Computed values

Task: estimate the r²SCAN+rVV10 result for OF2 (space group Aea2, no. 41).
Answer: energy of the self-trapped hole level above the valence band maximum 0.46 eV and self-trapping energy EST of a hole 0.133 eV

Task: estimate the DFT (r2SCAN) result for Sn6GeO8 (space group P6_3mc, no. 186).
Answer: energy of the self-trapped hole level above the valence band maximum 0.87 eV and self-trapping energy EST of a hole 0.308 eV

Q: What does DFT (r2SCAN) give for Mg2NF (space group I41/amd)?
A: The energy of the self-trapped hole level above the valence band maximum is 1.25 eV, the self-trapping energy EST of a hole is 0.32 eV and the hole polaron hopping barrier is 0.04 eV.

Q: What does DFT (r2SCAN) give for Zn2Ga2O5 (space group R3m, no. 160)?
A: The energy of the self-trapped hole level above the valence band maximum is 1.07 eV and the self-trapping energy EST of a hole is 0.34 eV.

Task: estimate the r²SCAN+rVV10 result for Bi2MgTiO6 (space group R3, no. 146).
Answer: energy of the self-trapped hole level above the valence band maximum 1.25 eV and self-trapping energy EST of a hole 0.52 eV

Q: What does DFT (r2SCAN) give for KLaSiS4 (space group P2_1, no. 4)?
A: The energy of the self-trapped hole level above the valence band maximum is 1.62 eV and the self-trapping energy EST of a hole is 0.41 eV.

Task: estimate the r²SCAN+rVV10 result for NaGeSbO5 (space group C2/c, no. 15).
Answer: energy of the self-trapped hole level above the valence band maximum 2.05 eV and self-trapping energy EST of a hole 0.774 eV

Q: What does DFT (r2SCAN) give for CsHf2(AsO4)3 (space group R-3c, no. 167)?
A: The energy of the self-trapped hole level above the valence band maximum is 2.42 eV and the self-trapping energy EST of a hole is 0.888 eV.